Computed values

At the r²SCAN level, CuSi [Immm] shows a mean Bader basin volume (Cu) of 12.4 Å³ and a mean Bader basin volume (Si) of 15.2 Å³.
According to r²SCAN, Sr3Zn4Si4 [Immm] has a mean Bader basin volume (Sr) of 19.0 Å³, a mean Bader basin volume (Zn) of 18.9 Å³ and a mean Bader basin volume (Si) of 25.9 Å³.
According to r²SCAN, WCo7 [P-6m2] has a mean Bader basin volume (W) of 13.4 Å³ and a mean Bader basin volume (Co) of 10.7 Å³.
At the r2SCAN+rVV10 level, C5H8NO8PSr2 [P-1] shows a mean Bader basin volume (Sr) of 16.6 Å³, a mean Bader basin volume (C) of 7.0 Å³, a mean Bader basin volume (P) of 3.4 Å³, a mean Bader basin volume (O) of 16.6 Å³, a mean Bader basin volume (N) of 9.8 Å³ and a mean Bader basin volume (H) of 5.3 Å³.
At the r²SCAN level, AgIrS2 [P6_3/mmc] shows a mean Bader basin volume (Ag) of 25.3 Å³, a mean Bader basin volume (Ir) of 15.7 Å³ and a mean Bader basin volume (S) of 18.7 Å³.
According to r2SCAN+U, Na2WMoO6 [P2_1/c] has a mean Bader basin volume (Na) of 8.0 Å³, a mean Bader basin volume (W) of 8.6 Å³, a mean Bader basin volume (Mo) of 10.3 Å³ and a mean Bader basin volume (O) of 13.3 Å³.
According to r²SCAN, Y2Rh3Ge [R-3m] has a mean Bader basin volume (Y) of 14.8 Å³, a mean Bader basin volume (Rh) of 20.1 Å³ and a mean Bader basin volume (Ge) of 16.1 Å³.
At the r²SCAN level, KZn4As2P [P4/mmm] shows a mean Bader basin volume (K) of 22.4 Å³, a mean Bader basin volume (Zn) of 14.3 Å³, a mean Bader basin volume (As) of 32.8 Å³ and a mean Bader basin volume (P) of 22.9 Å³.
At the r2SCAN+rVV10 level, C6H16Cl4N2O4Pd [P-1] shows a mean Bader basin volume (N) of 11.8 Å³, a mean Bader basin volume (H) of 4.5 Å³, a mean Bader basin volume (Pd) of 20.5 Å³, a mean Bader basin volume (C) of 7.1 Å³, a mean Bader basin volume (O) of 16.8 Å³ and a mean Bader basin volume (Cl) of 30.8 Å³.
At the r²SCAN level, Nb3Fe7CoAl [P3m1] shows a mean Bader basin volume (Nb) of 14.9 Å³, a mean Bader basin volume (Fe) of 13.0 Å³, a mean Bader basin volume (Co) of 13.8 Å³ and a mean Bader basin volume (Al) of 10.8 Å³.
At the r2SCAN+U level, Mn2VF6 [P4_2/mnm] shows a mean Bader basin volume (Mn) of 10.1 Å³, a mean Bader basin volume (V) of 10.7 Å³ and a mean Bader basin volume (F) of 14.3 Å³.
According to r²SCAN, MgInGaO4 [Imma] has a mean Bader basin volume (Mg) of 4.6 Å³, a mean Bader basin volume (In) of 10.9 Å³, a mean Bader basin volume (Ga) of 9.1 Å³ and a mean Bader basin volume (O) of 13.6 Å³.
At the r2SCAN+rVV10 level, AuBi2 [P-3m1] shows a mean Bader basin volume (Au) of 25.3 Å³ and a mean Bader basin volume (Bi) of 29.1 Å³.
According to r2SCAN+rVV10, C13H14N4O3S [P-1] has a mean Bader basin volume (C) of 9.2 Å³, a mean Bader basin volume (H) of 5.6 Å³, a mean Bader basin volume (O) of 19.2 Å³, a mean Bader basin volume (N) of 15.3 Å³ and a mean Bader basin volume (S) of 5.7 Å³.
According to r²SCAN, U2Pd2In [P4/mbm] has a mean Bader basin volume (U) of 22.2 Å³, a mean Bader basin volume (Pd) of 22.2 Å³ and a mean Bader basin volume (In) of 25.3 Å³.
According to r2SCAN+rVV10, Ba2SiTe4 [Pnma] has a mean Bader basin volume (Ba) of 30.3 Å³, a mean Bader basin volume (Si) of 14.5 Å³ and a mean Bader basin volume (Te) of 46.1 Å³.
At the r²SCAN level, CaRu2O6 [P-31m] shows a mean Bader basin volume (Ca) of 12.4 Å³, a mean Bader basin volume (Ru) of 9.9 Å³ and a mean Bader basin volume (O) of 13.6 Å³.
At the r2SCAN+rVV10 level, RbKVSe2S [C2/m] shows a mean Bader basin volume (Rb) of 28.9 Å³, a mean Bader basin volume (K) of 21.8 Å³, a mean Bader basin volume (V) of 10.9 Å³, a mean Bader basin volume (Se) of 43.8 Å³ and a mean Bader basin volume (S) of 32.5 Å³.
According to r²SCAN, Ti4Ir3 [P-1] has a mean Bader basin volume (Ti) of 9.7 Å³ and a mean Bader basin volume (Ir) of 21.9 Å³.
According to r2SCAN+U, MnInF4 [P-1] has a mean Bader basin volume (Mn) of 10.0 Å³, a mean Bader basin volume (In) of 15.8 Å³ and a mean Bader basin volume (F) of 12.6 Å³.
According to r2SCAN+rVV10, SrSb2 [Pnma] has a mean Bader basin volume (Sr) of 20.4 Å³ and a mean Bader basin volume (Sb) of 37.8 Å³.
At the r2SCAN+U+rVV10 level, CuMn3Cl8 [C2/m] shows a mean Bader basin volume (Cu) of 10.6 Å³, a mean Bader basin volume (Mn) of 11.1 Å³ and a mean Bader basin volume (Cl) of 27.7 Å³.
According to r²SCAN, Sc3PdN [Pm-3m] has a mean Bader basin volume (Sc) of 11.5 Å³, a mean Bader basin volume (Pd) of 35.4 Å³ and a mean Bader basin volume (N) of 13.9 Å³.
At the r²SCAN level, Pr4O4(AsO4)Br [P42/m] shows a mean Bader basin volume (Pr) of 18.0 Å³, a mean Bader basin volume (As) of 7.4 Å³, a mean Bader basin volume (O) of 14.6 Å³ and a mean Bader basin volume (Br) of 39.2 Å³.